GFN1-xTB (tight binding) gives Sn2GeSi5 in Cm a volume of 24 Å³ per atom.
MACE-MPA-0 (machine-learned potential) gives Ta3WC4 in C2/c a volume of 11 Å³ per atom.